PBEsol (partly with r2SCAN force constants) + T-matrix and Boltzmann transport run on 3C-silicon carbide, point defect Cu_Si, q = -1, S = 2/2, without phonon–carrier scattering, n_def = 1×10²⁰ cm⁻³ (remark: the same calculation in r2SCAN missed its lab check on dopants that give free carriers; leaves out scattering by the defect's spin or reorientation; may not be converged in the phonon mesh; rough, as its electronic state depends on the k-points; sensitive to a small gap between the defect's levels) finished: lattice thermal conductivity at 300 K (with only the defect's mass change) = 275 W/(m K)
PBEsol ΔSCF on r2SCAN+rVV10 geometries run on Pt(111)-(2×2) with 0.25 ML of O in fcc sites, Ru atom (in C5H5Ru; bonded to 5 C, and to O and 2 Pt of the surface) of the adsorbed product of the step RuCp2 → Ru(C5H5)* + C5H5*, 0.94 nm⁻² coverage (remark: not checked against measurements; the program warned about the relaxation's electronic state; the product may have lower forms; less sure for a transition metal in a compound) finished: core-level Ru 3d5/2 binding-energy shift (relative to Ru bonded to 10 C in gaseous RuCp2, after adding the adsorbate-free surface's work function) = 0.32 eV
r2SCAN+rVV10 run on bare W(110), surface W atom (bonded to 10 W, and to Si of the adsorbate; 0.1 Å above the adsorbate-free surface's top heavy atom) beside the adsorbed product of the step SiH3(NiPr2) → SiH3* + NiPr2*, coverage 0.88 per nm² (remark: the product may have lower forms) finished: shortest bond length W-W = 2.70 Å, longest bond length W-W = 3.19 Å, bond length W-Si (to the adsorbate) = 2.63 Å
r2SCAN meta-GGA run on indium(III) phosphide, V_P-Be_In associate, charge 0, Cs symmetry, local vibrational mode: the 6th highest of 9, mostly of atoms other than the defect's Be, in a phonon gap (remark: its lab check passed, but had no case like this) finished: harmonic wavenumber = 276 cm-1